Computed values

formula & system & theory & remark & result \\
\hline
a-SiOCN containing 11 at.% H (Si$_{40}$O$_{40}$N$_{18}$C$_{10}$H$_{14}$ cell) & one Xe atom, at one cell's bottleneck, in a ring of 9 Si, 6 N and 3 O atoms, centred 1.75 Å from the nearest atom of the undisturbed glass, closest contact Xe to H 2.48 Å & r²SCAN on r²SCAN+rVV10 geometries & not checked against measurements; the glass is a bond-switching model & activation energy of permeability (peak of the lowest-barrier path across the glass, gas-phase reference) 2.78 eV; diffusion activation energy E$_{D}$ (maximum along the most favourable pathway through the glass, measured from the most stable site) 2.79 eV \\
non-crystalline silicon oxycarbide containing 9 atom % C but no H (simulation cell Si$_{42}$C$_{10}$O$_{64}$) & one HCl molecule, at one cell's bottleneck, in a ring of 10 Si, 1 C and 9 O atoms, centred 2.32 Å from the nearest atom of the undisturbed glass, closest contact H to O 1.65 Å & r²SCAN+rVV10 & not checked against measurements; the glass is a bond-switching model; for the intact gas, which may also react with the glass; the top is approximate, as no saddle converged & activation energy of permeability (peak of the lowest-barrier path across the glass, gas-phase reference) 0.63 eV; diffusion activation energy E$_{D}$ (maximum along the most favourable pathway through the glass, measured from the most stable site) 1.12 eV; zero-point contribution to the permeation barrier 0.09 eV \\
organosilicate glass (SiCOH) with 25% of its bridges as Si-CH$_{2}$-Si (Si$_{32}$C$_{16}$O$_{48}$H$_{32}$ model) & one Kr atom & rev-vdW-DF2 on r²SCAN+rVV10 geometries & not checked against measurements; the glass is a bond-switching model & median permeation barrier over 5 cells (highest point on the lowest-barrier path through the glass, relative to the free gas) 1.07 eV; median E$_{a}$ for diffusion (highest transition state on the easiest route through the glass vs. the most stable site, n = 5 cells) 1.29 eV \\
organosilicate glass (SiCOH) with two methyl groups to three Si (modelled as Si27C18O45H54) & one CO molecule, at one cell's bottleneck, centred 1.91 Å from the nearest atom of the undisturbed glass, closest contact C to H 2.48 Å & r²SCAN on r²SCAN+rVV10 geometries & not checked against measurements; the glass is a bond-switching model; the top is approximate, as no saddle converged & activation energy of permeability (peak of the lowest-barrier path across the glass, gas-phase reference) 0.11 eV; diffusion activation energy E$_{D}$ (maximum along the most favourable pathway through the glass, measured from the most stable site) 0.17 eV \\
hydrogenated amorphous carbon with 36 atomic percent hydrogen (simulated as C$_{96}$H$_{54}$) & one CO molecule, at one cell's bottleneck, centred 1.78 Å from the nearest atom of the undisturbed glass, closest contact C to H 1.85 Å & PBE0-D3(BJ) on r²SCAN+rVV10 geometries & not checked against measurements; the glass is a bond-switching model; for the intact gas, which may also react with the glass; a lower path may be missing & activation energy of permeability (peak of the lowest-barrier path across the glass, gas-phase reference) 1.02 eV; diffusion activation energy E$_{D}$ (maximum along the most favourable pathway through the glass, measured from the most stable site) 1.35 eV \\
methylated silica glass (SiCOH) with three Si atoms per methyl group (simulation cell Si$_{30}$C$_{10}$O$_{55}$H$_{30}$) & one HCl molecule, at one cell's bottleneck, centred 1.13 Å from the nearest atom of the undisturbed glass, closest contact H to O 1.73 Å & r²SCAN+rVV10 & not checked against measurements; the glass is a bond-switching model; the top is approximate, as no saddle converged & activation energy of permeability (peak of the lowest-barrier path across the glass, gas-phase reference) 0.40 eV; diffusion activation energy E$_{D}$ (maximum along the most favourable pathway through the glass, measured from the most stable site) 0.83 eV; zero-point contribution to the permeation barrier 0.06 eV \\
hydrogenated amorphous silicon carbide (SiC:H) with 42% H (modelled as Si40C44H60) & one Ne atom, at one cell's bottleneck, in a ring of 9 Si and 9 C atoms, centred 1.67 Å from the nearest atom of the undisturbed glass, closest contact Ne to H 2.05 Å & r²SCAN+rVV10 & not checked against measurements; the glass is a bond-switching model & activation energy of permeability (peak of the lowest-barrier path across the glass, gas-phase reference) 0.90 eV; diffusion activation energy E$_{D}$ (maximum along the most favourable pathway through the glass, measured from the most stable site) 1.04 eV; zero-point contribution to the permeation barrier 0.03 eV \\
amorphous Al2SiO5 & one N2 molecule, at one cell's bottleneck, in a ring of 3 Al, 3 Si and 6 O atoms, centred 1.59 Å from the nearest atom of the undisturbed glass, closest contact N to O 2.37 Å & r²SCAN on r²SCAN+rVV10 geometries & not checked against measurements; a learned potential made the glass; bonds of the glass change & activation energy of permeability (peak of the lowest-barrier path across the glass, gas-phase reference) 2.77 eV; diffusion activation energy E$_{D}$ (maximum along the most favourable pathway through the glass, measured from the most stable site) 2.86 eV \\
hydrogenated amorphous silicon, with 10% H (modelled as H12Si108) & one Ar atom, at one cell's bottleneck, in a ring of 12 Si atoms, centred 2.18 Å from the nearest atom of the undisturbed glass, closest contact Ar to Si 2.61 Å & r²SCAN on r²SCAN+rVV10 geometries & not checked against measurements; a learned potential made the glass & activation energy of permeability (peak of the lowest-barrier path across the glass, gas-phase reference) 5.52 eV; diffusion activation energy E$_{D}$ (maximum along the most favourable pathway through the glass, measured from the most stable site) 5.22 eV \\
fluorosilicate glass (SiOF) with 7 atomic percent fluorine (model composition Si$_{36}$F$_{8}$O$_{68}$) & one He atom & PBE0-D3(BJ) on r²SCAN+rVV10 geometries & not checked against measurements; the glass is a bond-switching model & median permeation barrier over 5 cells (highest point on the lowest-barrier path through the glass, relative to the free gas) 0.16 eV; median E$_{a}$ for diffusion (highest transition state on the easiest route through the glass vs. the most stable site, n = 5 cells) 0.21 eV \\
BPSG (Si$_{28}$B$_{6}$P$_{4}$O$_{75}$ model, Si:B:P = 14:3:2) & one N2 molecule, at one cell's bottleneck, in a ring of 5 Si, 2 B and 7 O atoms, centred 1.97 Å from the nearest atom of the undisturbed glass, closest contact N to B 2.59 Å & rev-vdW-DF2 on r²SCAN+rVV10 geometries & not checked against measurements; the glass is a bond-switching model & activation energy of permeability (peak of the lowest-barrier path across the glass, gas-phase reference) 1.04 eV; diffusion activation energy E$_{D}$ (maximum along the most favourable pathway through the glass, measured from the most stable site) 1.20 eV \\
glassy SiO$_{2}$ of low density & one NH3 molecule, at one cell's bottleneck, in a ring of 9 Si and 9 O atoms, centred 2.58 Å from the nearest atom of the undisturbed glass, closest contact H to O 2.24 Å & PBE0-D3(BJ) on r²SCAN+rVV10 geometries & not checked against measurements; the glass is a bond-switching model & activation energy of permeability (peak of the lowest-barrier path across the glass, gas-phase reference) -0.16 eV; diffusion activation energy E$_{D}$ (maximum along the most favourable pathway through the glass, measured from the most stable site) 0.67 eV \\